Calculated properties

At the DFT (PBE) level, the (11-20) LaCo2Ge surface (R-3m, rhombohedral) (6.1 Å film) (remark: doubtful: it includes the strain energy of another functional's geometry) shows a specific surface energy of 1.3 J/m2.

At the PBE+D3(BJ) level, As substituting for S (site 2 of 3) in HfSnS3Se (P3m1) (1 in 12) (remark: doubtful) shows a ΔE_sub of 2.6 eV.

At the DFT (r2SCAN) level, a sheet of TiAsI (P3m1) (1 layer) (remark: doubtful: it includes the strain energy of another functional's geometry) shows a formation enthalpy of -0.7 eV/atom.

According to DFT (PBEsol), Nb substituting for W in WO3 (Im-3) (1 in 8) (remark: doubtful: it includes the strain energy of another functional's geometry) has a ΔE_sub of -0.1 eV.

At the DFT (r2SCAN) level, Va_O^{0} (next to 2 Ti and 1 V) in TiVO4 (P-421m, tetragonal) (24-atom cell) shows a density of states N(E) averaged over approximately E_F ± 0.4 eV of 0.280 states/eV per atom, a degree of spin polarisation around E_F of 98.71 %, a total magnetization of the cell of 6 Bohr magnetons and a max. atomic spin moment m_s of 1.457 Bohr magnetons.

According to PBE0@PBE, the (010) BaGa2As2 surface (P21/c, monoclinic) (20.2 Å film) has a calculated minimum direct energy gap of 1.891 eV.

At the HSEsol level, the (0001) ilmenite MgTiO3 surface (14.0 Å film) shows a CBM depth below vacuum of 1.5 eV.

Experiment gives CdSnO3 (perovskite type, Pnma) a density of 7.615 g/cm³ (X-ray cell volume). According to DFT (PBE), CdSnO3 (C2/m, monoclinic) has a lattice parameter along the a axis of 12.15 Å, a b lattice parameter of 3.301 Å, a lattice parameter c of 7.551 Å, a ρ_calc of 6.410 g/cm^3, an average nearest-neighbor distance of 2.082 Å and a β angle of the conventional unit cell of 107.3 °.

At the DFT (PBEsol) level, the (11-20) LiCuHBr surface (R3m, rhombohedral) (7.5 Å film) shows an E_vac − E_VBM of 5.1 eV.

At the DFT (PBEsol) level, Zn substituting for Al (site 1 of 3) in InGa2Al3N6 (P3m1) (1 in 9) (remark: doubtful) shows a total magnetization of the cell of 0.223 Bohr magnetons and a max. atomic spin moment m_s of 0.039 Bohr magnetons.

According to optB88-vdW, the (010) ordered Ta0.5Nb0.5As0.5P0.5 surface (Imm2, orthorhombic) (10.2 Å film) has a density of states N(E) averaged over approximately E_F ± 0.2 eV of 0.546 states/eV per atom.

According to DFT (PBE), a neutral Si vacancy (site 4 of 13) in Si13C3 (Pm) (32-atom cell) has a density of states N(E) averaged over approximately E_F ± 0.4 eV of 0.170 states/eV per atom.

At the DFT (PBEsol) level, Au_Ni (next to 8 Ni and 4 Pt) in FePtNi6 (P4/mmm, tetragonal) (8.33% Au) shows a density of states N(E) averaged over approximately E_F ± 0.4 eV of 1.153 states/eV per atom, a degree of spin polarisation around E_F of -45.41 %, a total magnetization of the cell of 12.57 Bohr magnetons and a max. atomic spin moment m_s of 2.818 Bohr magnetons.

According to DFT (PBE), Ga_Si in Ge6SiC (P3m1, trigonal) (1 in 4) has a lattice parameter along the a axis of 3.853 Å, a lattice parameter c of 12.78 Å, an avg. dopant–NN distance (4 neighbors) of 2.405 Å and an atomic volume change ΔΩ/Ω_0 of 0.421 %.

According to DFT (r2SCAN), Pb substituting for In in ScInSi2O7 (C2) (1 in 4) has a calculated largest gap near E_F of 2.667 eV and a calculated electronic gap between occupied and empty levels of 0.442 eV.

At the DFT (PBEsol) level, Va_Mg^{0} (site 2 of 3) in Mg3Al2O6 (R3m, rhombohedral) (44-atom cell, from the pure elements) shows an energy of formation of 8.5 eV.

According to rev-vdW-DF2, PbCdSeTe (R3m, rhombohedral) has a mean atomic volume of 29 Å3/atom.

According to SevenNet-l3i5 (machine-learned potential), Ga3PAsSb (P3m1) (remark: without LO-TO splitting) has a maximum zone-center phonon frequency (no LO-TO splitting) of 318 1/cm.

At the DFT (PBEsol) level, Ru2Rh (Cmcm, orthorhombic) shows a formation enthalpy of 0.0 eV/atom.

At the PBE+D3(BJ) level, Va_O^{0} in a sheet of H2CdO2 (35-atom cell) (remark: doubtful) shows a CBM depth below vacuum of 1.3 eV.

According to DFT (r2SCAN), the (100) monoclinic TiO surface (14.1 Å film) has a density of states N(E) averaged over approximately E_F ± 0.2 eV of 0.407 states/eV per atom.

According to DFT (r2SCAN), the (110) SrAg2 surface (Imma, orthorhombic) (4.0 Å film) has a calculated band gap of 0.0 eV.

At the PET-OMAD-S (machine-learned potential) level, Zr_Ta in TaWMoP3 (P3m1, trigonal) (1 in 4) shows a ΔE_sub of -0.6 eV.

According to PBE+D3(BJ), the (010) surface of GeSiO4 (Cmmm) (12.3 Å film) has an E_vac − E_VBM of 7.8 eV.